First-principles data

PBEsol gives Zn-Nb co-doped wurtzite GaN with 4.17% Zn and 2.08% Nb on the cation sites (fully relaxed, single Ga45Zn2NbN48 SQS, single domain) (remark: not checked against measurements) an elastic constant C11 of 332 GPa, an elastic constant C12 of 128 GPa, an elastic constant C13 of 95 GPa, an elastic constant C33 of 363 GPa and an elastic constant C44 of 87 GPa. a collision-limit estimate on ωB97M-V//PBE0-D3(BJ) predicts that the gas-phase reaction SnMe3Ph → SnMe3 + Ph (remark: not checked against measurements) has a log10 of an upper bound on the high-pressure rate constant in s⁻¹ (200 °C) of -18.1, a log10 of an upper bound on the high-pressure rate constant in s⁻¹ (300 °C) of -11.7 and a log10 of an upper bound on the high-pressure rate constant in s⁻¹ (400 °C) of -7.1. B2GP-PLYP-D3(BJ)//ωB97X-D3(BJ) predicts that the gas-phase ion-pair formation e⁻ + Ni(CO)(CNMe) → Ni(CNMe)⁻ + CO⁺ + e⁻ (CNMe: methyl isocyanide) (remark: not checked against measurements; the double hybrid and the other functionals disagree) has a thermochemical threshold energy at 0 K of 17.79 eV. ωB97M-V//ωB97X-D3(BJ) predicts that the gas-phase dissociative ionization e⁻ + Rh(C5Me5)(C2H4) → Rh(C2H4) + C5Me5⁺ + 2 e⁻ (remark: not checked against measurements) has a thermochemical threshold energy at 0 K of 9.98 eV. HSE06//r2SCAN+rVV10 predicts that the reaction OH(surface) + 1/2 F2(g) → F(surface) + 1/2 O2(g) + 1/2 H2(g) on hydroxylated (0001) surface of α-Al2O3 (15.3 bridging OH per nm²) after OH-to-F exchange of 0.7 per nm² (A = 1.37 nm² per surface cell) (remark: not checked against measurements) has a mean reaction energy (from zero up to this coverage) of -1.05 eV. RPBE on r2SCAN geometries gives silver interstitial in amorphous Ru50Ta50 (initially placed in the largest voids and relaxed, averaged over sites) (remark: not checked against measurements; a learned potential made the glass; some hops end in hardly any well) a solution energy at the easiest hop's saddle (against bulk Ag) of 2.76 eV. r2SCAN-D4/SMD//B3LYP-D4 predicts that the aqueous cleavage of the Si-O bond of SiF3-OPO(OH)2 (a cluster model of phosphosilicate glass) by water (helped by H3PO4) (3 additional explicit H₂O, etchant at 1 mol L⁻¹, associative reaction path) (remark: this method missed its lab check) has a Gibbs energy of the product complex relative to the separated reactants (25 °C) of -36.4 kJ/mol. r2SCAN gives a Zn atom (bonded to 4 O; 3.91 Å from the defect) at an O vacancy holding two H (charge +2; as one H on metal and a hydroxyl; the missing O was bonded to 2 In and 2 Ga; nearest metals Ga at 1.8 Å, Ga at 2.2 Å, In at 2.4 Å, In at 2.5 Å and Zn at 3.5 Å) in amorphous phase of In-Ga-Zn-O with 4:2:3 cation stoichiometry (remark: such values missed their lab check; a learned potential made the glass) a quadrupole coupling C_Q of ⁶⁷Zn of 6.1 MHz and a field-gradient asymmetry η of 0.78. ωB97M-V//ωB97X-D3(BJ) predicts that the gas-phase dissociative electron attachment e⁻ + ZnEt(iBu) → Zn(iBu) + C2H5⁻ (remark: not checked against measurements) has a thermochemical threshold energy at 0 K of 3.09 eV. r2SCAN+rVV10 predicts that the reaction 1/2 H2(g) → H(surface) on Cu(100) slab, initially bare, with H surface coverage of 23.7 atoms per square nanometre (A = 1.01 nm² per surface cell) (remark: this method missed its lab check; a rebuilt layer, which a real surface needn't reach) has a mean reaction energy (from zero up to this coverage) of -0.06 eV and a mean reaction energy (from 15.8 per nm² up to this coverage) of 0.17 eV. RPBE//r2SCAN+rVV10 predicts that the etch step (*N)3SiF + H2O(g) → (*N)2SiF(OH) + *NH (H2O breaking the Si-N back bond) on amorphous Si3N4 with 4.3 NH2 and 4.3 NH per nm² (at a site where one Si atom starts bonded to F at 1.59, N at 1.73, N at 1.76, N at 1.78 Å, 1.16 nm² cell) (remark: not checked against measurements; its edge-sharing tetrahedra may be unusually reactive; one patch of a glass that a learned potential made; one site of one small amorphous model; the surface is metastable, as it has a lower form) has a reaction energy (from the separated reactants to the product) of -1.06 eV. r2SCAN on an unrelaxed geometry taken from a crystal predicts that gaseous Cu(C7H11N2)2 (C7H11N2 has SMILES CC([NH-])=CC1=NCCC1) (from the crystal with space group P-1, 2 formula units per primitive cell) has an energy of the S = 3/2 state relative to the S = 1/2 state of 264 kJ/mol. r2SCAN gives monoclinic (P21/c) ZrO2 with Al on 6.25% of the cation sites, Ge on 3.12% of the cation sites and compensating vacancies on 1.56% of the O sites (stress-free, one quasi-random Zr29Al2GeO63 cell) (remark: not checked against measurements) a mean optical permittivity of 4.71. ωB97M-V//ωB97X-D3(BJ) gives the gas-phase dissociative electron attachment e⁻ + MoF → Mo⁻ + F (remark: not checked against measurements) a thermochemical threshold energy at 0 K of 4.24 eV. r2SCAN gives an In atom (neighbours O at 2.08, 2.14, 2.23, 2.26, 2.27 and 2.36 Å; nearest metal Zn at 2.99 Å; 5.22 Å from the defect) at an O vacancy holding one H (charge 0; as H on metal; the missing O was bonded to 1 Ga and 2 Zn; nearest metals Ga at 1.8 Å, Zn at 2.1 Å, Zn at 2.7 Å, Zn at 2.8 Å and Zn at 3.7 Å) in amorphous phase of In-Ga-Zn-O with 1:1:2 cation stoichiometry (remark: not checked against measurements; a learned potential made the glass; it may ionize in a larger cell; this method's Ga and In couplings were 30 to 70% too small in two measured radicals; the isotropic part lacks core polarization; this form is never the stable one in HSE06) an isotropic ¹¹⁵In hyperfine coupling of 135 MHz, a principal ¹¹⁵In hyperfine value (smallest in size) of 133 MHz, a principal ¹¹⁵In hyperfine value (middle in size) of 133 MHz and a principal ¹¹⁵In hyperfine value (largest in size) of 138 MHz. B2GP-PLYP-D3(BJ)//ωB97X-D3(BJ) predicts that gaseous IrCp(cod) (name: (1,5-cyclooctadiene)(cyclopentadienyl)iridium) (remark: not checked against measurements) has a vertical ionization energy of 7.17 eV and an adiabatic ionization energy of 6.78 eV. r2SCAN+rVV10 gives the reaction Si-H* + ZrCl4 → Si-ZrCl3* + HCl (ligand exchange on a hydrogen-ended surface) on H-terminated Si(111) (one H per surface Si atom) (lateral cell size 1.15 nm²) (remark: so low a frequency is only rough) a lower bound on the transition state's imaginary frequency of 148 cm-1. scalar-relativistic r2SCAN predicts that a homonuclear pair of neutral iron atoms in isolation (lowest-energy electronic solution found) has an energy of the next electron configuration found above the lowest (0.25 Å apart) of 0.06 eV, an energy of the next electron configuration found above the lowest (0.35 Å apart) of 0.02 eV, an energy of the next electron configuration found above the lowest (0.45 Å apart) of 0.94 eV, an energy of the next electron configuration found above the lowest (0.5 Å apart) of 0.12 eV, an energy of the next electron configuration found above the lowest (0.6 Å apart) of 0.21 eV and an energy of the next electron configuration found above the lowest (0.7 Å apart) of 0.62 eV. rev-vdW-DF2 predicts that the N2H4 adsorbate on the Hf/N-terminated HfN(100) facet (remark: the program warned about an electronic state) has a zero-point energy change on adsorption of 0.07 eV, a net Bader charge on the adsorbate of -0.10 e, a work function change on adsorption (one adsorbate per 1.03 nm²) of -0.46 eV and a highest harmonic wavenumber of the adsorbate of 3319 cm-1. r2SCAN on r2SCAN+rVV10 geometries predicts that a Hf atom (bonded to 3 N and 5 C, and to O of the surface) of intact adsorbed HfCp(NMe2)3 on OH-terminated amorphous InGaZnO4 (6.9 OH nm⁻²) (coverage = 0.86/nm2) (remark: one small patch, and a learned potential made the glass; the surface is metastable, as it has a lower form) has a Bader charge of Hf (ground state) of 2.38 e, a Bader charge of Hf (with the core hole, counting its charge) of 2.34 e and an adsorbate's gain of Bader electrons with the core hole (which overstates the charge transfer) of 0.19. ωB97M-V without VV10//ωB97X-D3(BJ) predicts that gaseous TiCpCl (name: chloro(cyclopentadienyl)titanium) (remark: not checked against measurements) has a mean static electronic polarizability of 14.6 Å³. r2SCAN+rVV10//rev-vdW-DF2 gives breakdown of CH2OH already adsorbed on cobalt (0001) into CH2* and OH* (remark: the same calculation in rev-vdW-DF2 missed its lab check) an activation barrier from the adsorbed reactant of 0.61 eV. r2SCAN+rVV10 gives antipolar orthorhombic Pbca Hf0.5Zr0.5O2 with cation fractions of 12.5% gallium and 12.5% niobium (σ = 0, single SQS configuration, Hf12Zr12Ga4Nb4O64) (remark: not checked against measurements) a shortest edge of the pseudocubic cell of 4.959 Å, a middle edge of the pseudocubic cell of 5.028 Å and a longest edge of the pseudocubic cell of 5.187 Å. RPBE on r2SCAN geometries gives the point defect Mo_{Al} in cubic scandium trialuminide (Al3Sc) (Pm-3m, no. 221) (remark: not checked against measurements) a solution energy (against bulk Mo and bulk Al) of 0.76 eV.